Simulation summary

DFT-r2SCAN gives Ge incorporated on the Si sublattice (Ge_Si) (5-fold site) in Sr2Au4ZnSi3 (space group C222, no. 21) (1 in 9) a substitution energy E_sub of -0.04 eV.